First-principles data

We ran DFT-HSE06 on a (010) thin film of Pd<sub>2</sub>Y<sub>7</sub>S<sub>2</sub> (thickness: approx. 15 Å, indexing: ordered cell, substitution: La for outermost Y) and found that its work function φ is 3.33 eV.